Calculated properties

According to LDA, Mg-doped polar orthorhombic (Pca2_1) ZrO2 with Mg on 3.12% of cation sites, compensating vacancies on 1.56% and uncompensated vacancies on 1.56% of the O sites (stress-free, one quasi-random Zr31MgO62 cell, single domain, axis 1 the long one and 3 along the polarization as counted from fluorite) (remark: not checked against measurements) has a piezoelectric charge constant d33 of -4.2 pm/V, a piezoelectric charge constant d31 of 0.5 pm/V, a piezoelectric charge constant d32 of -2.9 pm/V, a piezoelectric charge constant d15 of -1.3 pm/V, a piezoelectric charge constant d24 of 10.9 pm/V and a d33,f (clamped film, along c) of -5.06 pm/V. At the harmonic transition-state theory on optB88-vdW//rev-vdW-DF2 level, the dissociation of adsorbed H2O into adsorbed OH and H on the Rh(211) surface precovered with 1.7 MeCp ligands per nm² (1.78 nm² cell) (remark: the same calculation in rev-vdW-DF2 missed its lab check on clean surfaces' barriers; the layer has a lower arrangement that the search missed; counts from the reactant's rearranged layer; any barrier to entering the layer is left out) shows a log10(sr) at 300 °C, with sr the reactive sticking coefficient without blocking by the layer of -2.4.